| compound | symmetry | system | theory | remark | result |
|---|---|---|---|---|---|
| NaK2AsBr2Cl4 | I4/mmm, no. 139 | - | r2SCAN+rVV10 | doubtful | directional harmonic mean hole mass ⟨1/m_h*⟩⁻¹ 2.376 mₑ |
| BaSbAuTe3 | P21/m | - | GGA-PBEsol | doubtful: the gap is so narrow that the bands may be inverted | directional harmonic mean hole mass ⟨1/m_h*⟩⁻¹ 0.836 mₑ |
| NbAu3Se3Te | R3m, no. 160 | - | MGGAC | - | directional harmonic mean hole mass ⟨1/m_h*⟩⁻¹ 0.457 mₑ |
| HgAsAlSeTe3 | P1 | - | mBEEF | doubtful | directional harmonic mean hole mass ⟨1/m_h*⟩⁻¹ 1.254 mₑ |
| AlCuIrTa | F-43m, no. 216 | - | mBEEF | doubtful: the gap is so narrow that the bands may be inverted | directional harmonic mean hole mass ⟨1/m_h*⟩⁻¹ 0.789 mₑ |
| ordered Sn0.5Ge0.5S0.5Se0.5 | Pmmn, no. 59 | - | BEEF-vdW | doubtful: it relaxed to a cell whose proportions differ from the given one's by over 8% | directional harmonic mean hole mass ⟨1/m_h*⟩⁻¹ 0.203 mₑ |
| LiBC4P4 | P-43m, no. 215 | - | GGA-PBEsol | - | directional harmonic mean hole mass ⟨1/m_h*⟩⁻¹ 2.984 mₑ; C11 12.88 GPa; C12 12.53 GPa; C44 -0.91 GPa |
| ordered BeHg0.5Zn0.5S2 | P3m1, no. 156 | - | MGGAC | - | directional harmonic mean hole mass ⟨1/m_h*⟩⁻¹ 0.672 mₑ |
| VSc3O4Cl4 | Fmm2, no. 42 | - | r2SCAN+D3(BJ) | doubtful | directional harmonic mean hole mass ⟨1/m_h*⟩⁻¹ 8.760 mₑ |
| GaBNP | P3m1, no. 156 | (0001)-plane biaxial strain: -3.6% | optB88-vdW | - | directional harmonic mean hole mass ⟨1/m_h*⟩⁻¹ 0.407 mₑ |
| ordered Cd0.5Zn0.5S0.75Se0.25 | Pm, no. 6 | - | r2SCAN+D4 | - | directional harmonic mean hole mass ⟨1/m_h*⟩⁻¹ 0.409 mₑ |
| K4HClBr2 | P2/m, no. 10 | - | r²SCAN | doubtful | directional harmonic mean hole mass ⟨1/m_h*⟩⁻¹ 5.280 mₑ |
| Sn6SiO8 | F-43m | - | WC | doubtful | directional harmonic mean hole mass ⟨1/m_h*⟩⁻¹ 0.743 mₑ |
| Cs2CdSnI6 | Fm-3m | - | WC | - | directional harmonic mean hole mass ⟨1/m_h*⟩⁻¹ 0.427 mₑ |
| PbB2O3F2 | P31m, no. 157 | - | BEEF-vdW | - | directional harmonic mean hole mass ⟨1/m_h*⟩⁻¹ 2.022 mₑ |
| CaH4Se2Br2 | C2/m | - | r²SCAN | - | directional harmonic mean hole mass ⟨1/m_h*⟩⁻¹ 1.073 mₑ |